Simulation summary

Q: What does a mean-field microkinetic model on rev-vdW-DF2 (worse than guessing on published processes) give for thermal ALD of Rh on Rh(111) from [RhCl(CO)2]2, then N2H4 (doses: 10 Pa for 2 s then 100 Pa for 10 s, with 5 s purges) (remark: this model missed its lab check; the model has no sink for the precursor's carbon, so any that stays limits growth; no sign that the precursor is stable)?
A: The T_max of the ALD window (temperature scan from 50 to 400 °C) is 275 °C.

Task: estimate the result of a mean-field microkinetic model on r2SCAN+rVV10//rev-vdW-DF2 (worse than guessing on published processes) for thermal Ru ALD on Ru(10-11) (Ru(acac)3 + NH3) (doses: 10 Pa for 2 s then 100 Pa for 10 s, with 5 s purges, acac: acetylacetonate) (remark: this model missed its lab check; the precursor already loosens a ligand as it lands; the model has no sink for the precursor's carbon, so any that stays limits growth; no sign that the precursor is stable).
Answer: T_max of the ALD window (temperature scan from 50 to 400 °C) 400 °C